Simulation summary

- Pt-Au compound PtAu2 [I4/mmm], (103) slab: the study of adsorption in HSE06+D4 (starting from r2SCAN's structures) adsorption energy of H by HSE06+D4 -0.671 eV, adsorption energy of CO by HSE06+D4 -1.98 eV, adsorption energy of H less that of CO by HSE06+D4 1.31 eV
- Ta-Nb-Au compound TaNb2Au [Ama2], (110) slab: the study of adsorption in HSE06+D4 (starting from r2SCAN's structures) adsorption energy of H by HSE06+D4 -1.30 eV, adsorption energy of CH3 by HSE06+D4 -0.53 eV, adsorption energy of H less that of CH3 by HSE06+D4 -0.77 eV
- La-Cu compound LaCu4 [I-4m2], (112) slab: the study of adsorption in HSE06+D4 (starting from r2SCAN's structures) adsorption energy of H by HSE06+D4 -0.903 eV
- 12R-Ba4CeMn3O12(01-12) surface: the study of adsorption in HSE06+D4 (starting from r2SCAN's structures) adsorption energy of H by HSE06+D4 -1.56 eV
- thallium bismuth oxide TlBi2O6 [P42/mnm], (110) slab: the study of adsorption in HSE06+D4 (starting from r2SCAN's structures) adsorption energy of H by HSE06+D4 -2.51 eV
- ZrMoGe [Pnma], (210) surface: the study of adsorption in HSE06+D4 (starting from r2SCAN's structures) adsorption energy of H by HSE06+D4 -1.25 eV, adsorption energy of OH by HSE06+D4 -1.74 eV, adsorption energy of H less that of OH by HSE06+D4 0.49 eV
- tantalum gallium carbide Ta3GaC2 [P63/mmc], (10-10) slab: the study of adsorption in HSE06+D4 (starting from r2SCAN's structures) adsorption energy of H by HSE06+D4 -0.26 eV, adsorption energy of N by HSE06+D4 -1.39 eV, adsorption energy of H less that of N by HSE06+D4 1.13 eV
- Lu-Au-Sn compound Lu2Au2Sn [P4/mbm], (201) slab: the study of adsorption in HSE06+D4 (starting from r2SCAN's structures) adsorption energy of H by HSE06+D4 -0.59 eV, adsorption energy of N by HSE06+D4 -0.75 eV, adsorption energy of H less that of N by HSE06+D4 0.16 eV